First-principles data

crystal & symmetry & system & method & calculated electronic band gap [eV] & expt. \\
\hline
LaPt$_{2}$Si$_{2}$Zn & P$\bar{3}$m1, no. 164 & - & HISS & 0.00 & - \\
Bi$_{2}$CsF$_{7}$ & Cmmm, no. 65 & under uniaxial strain of +1.5% in the [001] direction, other dimensions fixed & DFT-PBEsol & 3.55 & - \\
Cs$_{4}$I$_{5}$Tl & I4, no. 79 & - & HISS+SOC & 4.10 & - \\
Cd$_{2}$Mg$_{2}$Te$_{5}$Zn & R3m, no. 160 & +3.38% [0001]/[1$\bar{1}$00] shear strain & HSE12 & 2.30 & - \\
K2TeBr4I2 & I4/m & on the lattice of Rb2TeBr4I2 & hybrid DFT (HSE06) & 2.58 & - \\
Fe$_{2}$O$_{9}$PbSr$_{3}$ & P$\bar{3}$m1, no. 164 & - & PBEsol+SOC & 0.00 & - \\
NiAs-type PtSn & P63/mmc & +1.6% biaxial strain in the (11-20) plane, other dimensions held & hybrid DFT (HSE06) & 0.00 & unstrained PtSn (B8_1, P63/mmc): band gap = 0 eV (a metal, no gap) \\
Sn5STe4 & R-3m & - & BEEF-vdW & 0.00 & - \\
cuprite (dicopper oxide) & - & ε_[110] = -3%, uniaxial & mBJ & 0.76 & unstrained Cu2O (cuprite, Pn-3m): band gap = 2.1 eV \\
As$_{3}$GaIn$_{4}$Sb$_{2}$ & R3m, no. 160 & - & B1WC & 0.00 & - \\
In$_{2}$Ni$_{3}$Sn & P6/mmm, no. 191 & - & hybrid DFT (HSE06) & 0.00 & - \\
S$_{3}$SeTiZr & Cm, no. 8 & - & HSE03 & 0.79 & - \\